DFT results

Crystal; Space group; System; Functional; Electron work function [eV]
CuCrO4; Cmcm; (110) surface; DFT-PBEsol; 7.73
rhombohedral IrTi₁₁B₂₄(011̄2) surface; R3̄m; -; DFT (r2SCAN); 3.91